Simulation summary

[HSE06] V_Si near the SiO2/Si0.75Ge0.25(110) interface (Si0.75Ge0.25 pseudomorphic to Si), distance into Si0.75Ge0.25 from interface 2: 8.5 Å, first coordination shell of 1 Ge and 3 Si (remark: one site in one model; shallow levels aren't counted; a nearby site is lower; a lower state of another sort isn't counted): stable charge state at the VBM of Si0.75Ge0.25 = 0.00 e, equilibrium charge state with EF at the conduction band edge of Si0.75Ge0.25 = -2 e